Calculated properties

r²SCAN gives the tungsten iodide W3I7 (C2/c, No. 15) an atomic volume of 38.8 Å³ per atom.
r2SCAN+rVV10 predicts that Nd5GaBi3 (P63/mcm) has an atomic volume of 29.2 Å³ per atom.